Computed values

crystal & symmetry & case & method & remark & calculated band gap [eV] \\
\hline
Ti2TaW2Mo4 & C2/m & (100) surface, 12.7 Å film & r²SCAN & - & 0.00 \\
Nb$_2$Sn$_3$(001) surface & Cmce & 10.6 Å thick film & WC & - & 0.00 \\
Ca$_2$Sn$_2$TeSeO$_{12}$ & C2 & - & evGW0@r2SCAN & - & 5.20 \\
ε-Fe$_3$Ge(10$\bar{1}$0) surface & - & 8.8 Å thick film & HSE & - & 0.00 \\
MnCu$_2$Zn$_6$(010) surface & C2/m & 5.7 Å thick film & HSE & not the ground state & 0.00 \\
Mg4PdAu2 & R-3m & - & HSEsol & - & 0.00 \\
TaAs (tantalum arsenide) & P6$_3$/mmc & (10$\bar{1}$0) surface plane, 8.7 Å thick film & HSE & - & 0.00 \\
Cs$_2$NbCl$_4$I$_2$(100) surface & I4/mmm & 11.6 Å thick film & r²SCAN & - & 0.00 \\
BaAs$_3$(010) surface & P2$_1$/c & 3.9 Å thick film & rev-vdW-DF2 & - & 0.00 \\
Sc$_2$In$_2$Ga$_3$N$_7$ & Cm & - & TPSS & - & 1.67 \\
K$_2$Pb$_2$AsSb(11$\bar{2}$0) surface & P3m1 & 8.8 Å thick film & HSE & - & 0.60 \\
Ta4SnC2P & P-6m2 & (11-20) surface, 6.5 Å film & WC & - & 0.00 \\
Ac$_2$S$_2$Te & P$\bar{3}$m1 & - & r2SCAN+SOC & - & 2.55 \\
Cu$_2$SiSe$_3$ & Cmc2$_1$ & - & SCAN0 & - & 2.62 \\
ScTe$_3$ & Cmcm & ultrathin sheet, N = 2 layers & TASK & - & 0.00 \\
ScIrBi(110) surface & F$\bar{4}$3m & 11.3 Å thick film & HSE & - & 0.00 \\
MoWSi$_6$C$_8$ & Amm2 & - & PBEsol+DMFT & - & 0.00 \\
trigonal ScTlGeBr₆ (11-20) & P312, #149 & thickness t = 3.5 Å & HISS+SOC & - & 3.75 \\
TeAsCl & P3m1 & ultrathin sheet, N = 3 layers & MS0 & - & 0.00 \\
Ca$_4$Mg(001) surface & P$\bar{4}$2$_1$c & 15.4 Å thick film & r²SCAN & - & 0.00 \\
Ga2Al6As6BiSb & Cm & - & HSE & - & 0.36 \\
Cs6P2Se5S & Cm & - & HSE & - & 2.95 \\
K$_2$CdGeSe$_4$(001) surface & I$\bar{4}$2m & 6.8 Å thick film & HSE & - & 1.14 \\
VIr$_8$ & - & slab model of the (110) surface, slab thickness ca. 11 Å, Miller indices {100} in the underlying cubic lattice, Rh substitution at the outermost Ir positions & GGA-PBEsol & - & 0.00 \\